At the SevenNet-0 (machine-learned potential) level, the (11-20) surface of In2GaAl2P5 in R3m (6.0 Å film) shows a surface energy σ of 0.63 J/m^2.
According to DFT (PBEsol), the (010) surface of Ge5STe4 in Cm (6.1 Å film) (remark: doubtful: it includes the strain energy of another functional's geometry) has a surface energy σ of 0.49 J/m^2.
According to PET-OMAD-S (machine-learned potential), a (110)-oriented B20 PtAl surface (6.9 Å thick) has a surface energy σ of 1.84 J/m^2.
According to DFT (PBEsol), a (001)-oriented CoFe surface in Imma, No. 74 (7.9 Å thick) has a surface energy σ of 2.61 J/m^2.
At the DFT (r2SCAN) level, the (010) surface of Ta2O5 in Cmmm (13.1 Å film) shows a surface energy σ of 0.79 J/m^2.
According to PET-OMAD-S+D3(BJ) (machine-learned potential), a (10-10)-oriented wurtzite AlP surface in P63mc, No. 186 (10.0 Å thick) has a surface energy σ of 1.17 J/m^2.
At the DFT (PBE) level, a (11-20)-oriented CSi3 surface in R3m, No. 160 (10.0 Å thick) (remark: doubtful: it includes the strain energy of another functional's geometry) shows a surface energy σ of 0.79 J/m^2.
According to DFT (PBEsol), the (100) surface of W2Ni in I4/mmm (8.0 Å film) has a surface energy σ of 3.04 J/m^2.
At the DFT (PBE) level, a (001)-oriented ScZn2 surface in I41/amd, No. 141 (17.7 Å thick) shows a surface energy σ of 0.90 J/m^2.
At the LDA+SOC level, a (101)-oriented CuAu-type NaBi surface (14.1 Å thick) (remark: doubtful: it includes the strain energy of another functional's geometry) shows a surface energy σ of 0.35 J/m^2.
According to DFT (PBE), the (010) surface of GaAlAsP in Cm (5.9 Å film) (remark: doubtful: it includes the strain energy of another functional's geometry) has a surface energy σ of 0.76 J/m^2.
At the PET-MAD-S 1.6 (machine-learned potential) level, a (11-20)-oriented Ga2Al3As4Sb surface in R3m, No. 160 (8.2 Å thick) shows a surface energy σ of 0.71 J/m^2.